formula  symmetry  theory  mean atomic volume [Å³ per atom]
Sr₄RhAu  P4/mmm, no. 123  r²SCAN  34
Sc₄FeZn₃  P4/mmm, no. 123  r²SCAN  18